Simulation summary

[r2SCAN+rVV10//rev-vdW-DF2] CH2NH2* → CH2NH* + H* on Cu(111) (remark: not checked against measurements): reaction energy relative to isolated adsorbed species, without coadsorbate interactions = 0.10 eV
[PBE0-D3(BJ)//ωB97X-D3(BJ)] the gas-phase ion-pair formation e⁻ + GaCl2(NEt2) → GaCl(NEt2)⁺ + Cl⁻ + e⁻ (remark: not checked against measurements): thermodynamic threshold (T = 0 K) = 7.46 eV
[r2SCAN on r2SCAN+rVV10 geometries] clean (0001) surface of cobalt, reacted SF6 (split into F4S (on Co) and 2 × F (on Co)), adsorbate coverage of 1.19 per nm² (remark: other products may be lower): work function with the adsorbate present = 4.84 eV
[r2SCAN+rVV10] β-Si3N4(0001) with 6.0 NH2 and 6.0 NH per nm², band of the C-H stretch of CH3 bonded to N (the highest in wavenumber of 3 such; 3 modes per cell) at the reacting site after the step N-H* + Hf(NMe2)4 → N-Hf(NMe2)3* + HNMe2, 1.5 nm² cell (remark: such values missed their lab check in r2SCAN+rVV10; the product may have lower forms): intensity-weighted harmonic frequency ΣI_iω_i/ΣI_i = 3078 cm⁻¹, Morse-estimated fundamental ν01 = 2949 cm⁻¹, harmonic vibrational frequency upon H-to-D isotopic substitution = 2273 cm⁻¹
[r2SCAN + T-matrix and Boltzmann transport] zincblende gallium arsenide, point defect Fe_Ga, neutral defect with 5 unpaired electrons, concentration 1 × 10²⁰ cm⁻³, T = 300 K, RTA (remark: this method missed its lab check; leaves out scattering by the defect's spin or reorientation; the change in the bonds probably reaches beyond the atoms calculated): cut-off frequency below which phonon modes account for 50% of the lattice heat conduction = 1.7 THz, phonon mean free path ℓ at which the normalised accumulated κ is 50% = 170 nm
[RPBE ΔSCF on r2SCAN+rVV10 geometries] clean (111) surface of platinum, surface Pt atom (bonded to 9 Pt, and to Ru of the adsorbate; level with the adsorbate-free surface's top heavy atom) beside the adsorbed product of the step Ru(dmbd)(CO)3 → Ru(dmbd)(CO)2* + CO* (dmbd = 2,3-dimethylbutadiene), adsorbate coverage of 0.94 per nm² (remark: its lab check passed, but had no case like this; the program warned about the relaxation's electronic state; the product may have lower forms): Pt 4f7/2 XPS peak position on a Fermi-referenced binding-energy scale calibrated with one measured line = 71.11 eV, Pt 4f7/2 CLS relative to the substrate component = 0.05 eV
[r2SCAN on HSE06 geometries] m-hafnium oxide, (F_O + Al_Hf) complex, charge +1, spin 1/2, on the O site with 3 Hf at a mean 2.08 Å, about C1 symmetry, nucleus: O with 3 Hf at 2.05 to 2.15 Å, 2.67 Å from the atom with the most spin (remark: a lower, rearranged state exists; the sign means little, as η is near 1): oxygen-17 quadrupole coupling constant (QCC) = 0.72 MHz
[r2SCAN on r2SCAN+rVV10 geometries] Mo(110), with half a layer of O in threefold hollows (2×1), C atom (bonded to 3 H and C) of intact adsorbed acetic acid, coverage 0.89 per nm²: ground-state Bader charge of C = -0.02 e, C Bader charge (core-hole state, incl. hole charge) = -1.12 e, core-hole-induced increase in the adsorbate's Bader electron count (overestimates CT) = 0.51